Calculated properties

crystal, symmetry, case, functional, remark, result
diamond cubic Si, Fd-3m, "Bi on Si's site next to Te on Si's site, net spin 0 μB at charge +1 and 1 μB at charge 0", r2SCAN + one-dimensional multiphonon theory with HSE06 coupling, "it has rearranged away from the named sites; depends on the cell's size; from an extrapolated curve; near or past the s-wave limit, so it only shows fast capture; such values missed their lab check badly, and real capture can be far faster", direct multiphonon capture cross-section at 300 K (electron capture at charge +1) 3e-13 cm²
Mn substituting for Ir at the coincidence interface of IrAl(110) with Ta-terminated WC-type TaN(0001), -, "one solute atom per 1.14 nm², matched at 9:16 surface cells, rotated by 5.9°, TaN strained by -0.4% and -4.2%", GGA-PBEsol, "the same calculation in r2SCAN missed its lab check; an idealized interface, with no sites tried inside the TaN; the conductor would break within itself first", Rice-Wang change in the work of separation per solute atom (negative if embrittling) (solute on the IrAl fracture surface) -0.21 eV
the gas-phase protolysis Pt(NH2)2F4 + NH3 → Pt(NH2)3F3 + HF, -, -, transition-state theory with Eckart tunneling on ωB97M-V//ωB97X-D3(BJ), "this method missed its lab check on rates; spin-contaminated; a species has a lower, rearranged form; part of the path wasn't followed, so the barrier may be higher", "log10 of the reaction probability per collision (100 °C, high-pressure limit) -16.5; log10 of the reaction probability per collision (200 °C, high-pressure limit) -14.2; log10 of the reaction probability per collision (300 °C, high-pressure limit) -12.7; log10 of the reaction probability per collision (400 °C, high-pressure limit) -11.7"
the second transition state in the aqueous cleavage of the Si-O bond of Si(OSiH3)2(OH)-OH (a cluster model of SiO2) by HF2⁻ with NH4⁺, -, "3 further explicit waters, etchant at 1 mol/L, its parts already together, associative path; at this point: H transfer", ωB97M-V/SMD//B3LYP-D4, -, Si-O Wiberg bond order (bond to the leaving group) 0.70; intrinsic atomic orbital charge on the central Si 1.91 e; intrinsic atomic orbital charge on the leaving O -0.87 e
O vacancy with added N near the interface of amorphous Al2O3 on β-Ga2O3(-201), -, 1.1 Å into the a-Al2O3 from interface 1, TASK, one site in one model; a metastable level in HSE06; the glass itself may hold the carrier; the same calculation in HSE06 missed its lab check, transition level above valence band of β-Ga2O3 (+2/+1) 0.93 eV
a single Ag adatom on bare GaAs(110), -, -, transition-state theory on PBEsol with r2SCAN+rVV10's prefactor, "the same calculation in r2SCAN+rVV10 missed its lab check on barriers; the prefactor is assumed, and may be tenfold off", rate per path of hopping in the easiest direction (25 °C) 4.1e+10 s⁻¹
Ru substituting for Si at the (011) twin boundary in MnP-type NiSi, -, "most stable site, one solute atom per 0.66 nm²", r²SCAN, -, shortest Ru-Ni distance from the solute 2.44 Å; shortest Ru-Si distance from the solute 2.46 Å; Bader charge of the Ru solute -0.36 e; Voronoi volume of the Ru solute 13.2 Å³
Ru, P63/mmc, "cleavage through a sheet of Zn on Ru sites in the (0001) plane, 3.95 Zn per nm² or 1 per 4 primitive cells of the plane, neutral cell, cut between atomic planes 2.13 Å apart", r²SCAN, r2SCAN probably overstates the clean faces' magnetism, traction (at a rigid opening of 2.2 Å) 6.71 GPa
the aqueous oxidation of the Si-Sn bond of SiH3-SnH3 (a cluster model of SiGeSn) by peracetic acid, -, "3 further explicit waters, etchant at 1 mol/L, multistep oxidation", ωB97M-V/C-PCM//B3LYP-D4, this method missed its lab check, "Gibbs energy barrier at 25 °C (largest rise from the reactants or any minimum reached first) 110.4 kJ/mol; log10 of the Eyring rate per bond in s⁻¹ (25 °C, 1 mol/L of etchant) -6.5"
"breaking of the Si-O bond in a cluster model of SiGe, SiH2(GeH3)-OH, on reaction with H3PO4 in the aqueous phase", -, "with 3 extra water molecules treated explicitly, 1 mol L⁻¹ etchant, direct pathway involving no adduct", ωB97M-V/SMD//B3LYP-D4, this method missed its lab check, "electronic energy of the reactant complex relative to the separated reactants -38.5 kJ/mol; electronic energy of the transition state relative to the separated reactants (Si-O forms, Si-O breaks and 3 H transfers) 13.6 kJ/mol; electronic energy of the product complex relative to the separated reactants -51.4 kJ/mol"
"BF3 adsorbed on Si0.5Ge0.5(100), with OH on each dimer's Si and H on its Ge, on alternate sides of the row", -, "coverage 0.82 per nm², intact", ωB97M-V//r2SCAN+rVV10, not checked against measurements; one random arrangement of the alloy, adsorption energy (negative if bound) -0.90 eV
clean GaN(10-10), -, "reaction C3H8(g) → CH(CH3)2* + H* (dissociative adsorption; CH(CH3)2 goes to the Ga atom and H to the N atom) at two top atoms that face each other across a trough (bare Ga and bare N), 1.32 nm² cell", r2SCAN+rVV10, -, length of the new C-Ga bond in the product 2.00 Å; length of the new H-N bond in the product 1.02 Å
amorphous gallium zinc oxide with an atomic Ga:Zn ratio of 1:1, -, "O atom (bonded to 2 Ga and 2 Zn; 3.83 Å from the defect) at interstitial H (charge -1; as a hydroxyl; nearest metals Zn at 2.2 Å, Ga at 2.5 Å, Zn at 2.5 Å, Zn at 2.7 Å and Ga at 3.0 Å)", LAK on r2SCAN geometries, "such values missed their lab check; a learned potential made the glass; metals trap two of the electrons; the sign means little, as η is near 1", quadrupole coupling C_Q of ¹⁷O -3.22 MHz
zinc monoselenide (ZnSe), F-43m, "decohesion between adjacent (111) planes, fracture surfaces ending in Zn and Se layers respectively, originally 2.45 Å apart", r²SCAN, may depend on the slab's thickness, "rigid separation energy (rigidly separated, far apart) 2.640 J/m²"
reaction Rh(hfac)(CO)2* → Rh(CO)2* + hfac* on Rh(211) precovered with 5.6 CO per nm², -, "1.78 nm² cell, hfac: hexafluoroacetylacetonate", optB88-vdW//rev-vdW-DF2, "the same calculation in rev-vdW-DF2 missed its lab check on clean surfaces' barriers; the barrier may be too high, as the path starts above the reactants' lowest state; DFT didn't follow the whole path; it binds differently on the clean surface; the clean surface's value is doubtful", "energy of the transition state less that on the clean surface, both relative to the gas 2.15 eV"
the aqueous oxidation of the Ge-Ge bond of Ge(OH)3-GeH3 (a cluster model of germanium) by peracetic acid with HF, -, "3 further explicit waters, etchant at 1 mol/L, its parts already together, multistep oxidation", LC-ωPBE-D3(BJ)/SMD//B3LYP-D4, this method missed its lab check, "Gibbs energy of the third intermediate relative to the separated reactants (adduct, 25 °C) 57.4 kJ/mol; Gibbs energy of the fourth transition state relative to the separated reactants (Ge-O forms, Ge-Ge breaks, O-O breaks and H transfer, 25 °C) 123.3 kJ/mol; Gibbs energy of the product complex relative to the separated reactants (25 °C) -363.9 kJ/mol"
monoclinic zirconium(IV) oxide, P21/c, "Zr-site Pb (Pb_Zr), total spin moment of 0 μB in the 0 charge state and 1 μB in the -1 charge state", HISS, one charge is never the lowest (negative U); such values missed their lab check, vertical emission energy if radiative (electron capture at charge 0) 0.96 eV; vertical photoionization energy (electron release from charge -1) 3.52 eV
Al2SbAs, P-4m2, "Cl on Sb's site, an ordered alloy, with the pure elements as reservoirs", r2SCAN+rVV10 with HSE06 band edges, not checked against measurements, formation energy with Fermi level in mid gap -0.03 eV; most stable charge with Fermi level in mid gap 0.00 e
fluorinated (110)-oriented rutile SnO2 with a surface fluorine concentration of 9.3 atoms nm⁻², -, "ligand transfer F* + HCl → Cl* + HF, which hands Cl to a top Sn atom (originally bonded to 5 O and 1 F), in-plane supercell area: 1.29 nm2", r2SCAN+rVV10, not checked against measurements; sensitive to the slab's thickness, "adsorption energy before reaction (negative if bound) -0.34 eV; reaction energy (from the separated reactants to the separated products) -0.22 eV; reaction energy (from the separated reactants to the adsorbed products, before desorption) -0.64 eV; desorption energy of the gaseous product 0.41 eV"
polar orthorhombic (Pca21) HfO2 with Mg on 6.25% of the cation sites and Mo on 6.25% of the cation sites, -, "unstressed, one Hf28Mg2Mo2O64 SQS, uniform polarization inversion, polar → tetragonal → reversed polar", LDA, not checked against measurements; the tetragonal structure is distorted, "switching barrier 58.2 meV per formula unit; energy of the reversed state relative to the start, with the dopants left in place -2.3 meV per formula unit; spontaneous polarization (half the charge switched along c) 57.1 μC/cm²"
fluorinated monoclinic HfO2(001) surface with 7.6 bridging F atoms per nm², -, "Cl atom (in ClF2; bonded to 2 F, and to O of the surface) of reacted ClF3 (split into ClF2 (on O) and F (on Hf)), adsorbed at a surface density of 0.95 × 10¹⁴ per cm²", PBEsol ΔSCF on r2SCAN+rVV10 geometries, "its lab check passed, but had no case like this; one of several forms of this termination; the surface is metastable, as it has a lower form; other products may be lower; less sure, as electrons probably drifted into a level that the hole pulls down", "core-level Cl 2p3/2 binding energy (from the vacuum level of the adsorbate-free surface, calibrated to one measured line) 209.92 eV"
vacancy on the Ga site near the interface of HfO2 and GaAs (110), -, "1.1 Å from interface 2 toward the GaAs bulk, bottom (110) GaAs/HfO2 boundary, bonds to 3 As + 1 O", HSE, one site in one model; one charge is only metastable; includes a wider rearrangement of the stack; the defect moves or rebonds away from this site; not converged with the cell's size; this method missed its lab check; includes rebonding, vertical level above valence band of GaAs (charge -1 to -2) 2.03 eV; relaxation energy after the vertical transition (charge -1 to -2) 0.52 eV; vertical level above valence band of GaAs (charge -2 to -1) -0.18 eV; relaxation energy after the vertical transition (charge -2 to -1) 1.69 eV; mass-weighted displacement ΔQ between the charge states (-1/-2) 24.6 amu^½ Å
"thermal ALD of ScSi on Sc/Si-terminated ScSi(010) (axes c < a < b) from ScCp2Cl, then Si2Cl6, then H2", -, "doses: 10 Pa for 2 s then 100 Pa for 10 s then 100 Pa for 10 s, with 5 s purges", a mean-field microkinetic model on rev-vdW-DF2 (worse than guessing on published processes), "this model missed its lab check; the model has no silicide that is richer in Si; the model has no sink for the precursor's carbon, so any that stays limits growth; some by-products' volatility is assumed; saturation is unsure, as dense layers rebuild the surface; no growth of ScSi, with solid SiC favoured; that may be false, as this functional puts deposition too far uphill", net Sc growth per cycle (200 °C) 0.00 atoms/nm²; net Sc growth per cycle (300 °C) 0.00 atoms/nm²
transition state for formation of WO(SiHCl2)F3 and HF from WOF4 and SiH2Cl2 by homogeneous vapor-phase silylation, -, along the singlet reaction coordinate, ωB97X-V, -, H-F distance (forming bond) 1.20 Å; H-F Mayer bond order (forming bond) 0.38